Computed values

| compound | symmetry | system | method | result |
|---|---|---|---|---|
| GaAlO3 | Cm | - | PBE+D3(BJ) | hole eff. mass (directional harmonic avg.) 4.059 m0 |
| ordered K$_{0.5}$Li$_{0.5}$NbO$_{3}$ | R3m | -1.6% (0001) biaxial strain | r2SCAN | lattice constant a 5.665 Å; theoretical density 3.595 g/cm³; mean distance to the closest neighbouring atom 1.916 Å; shortest O nearest-neighbour distance 1.797 Å; out-of-plane strain ε$_{⊥}$ for the (0001) orientation 0.591 % |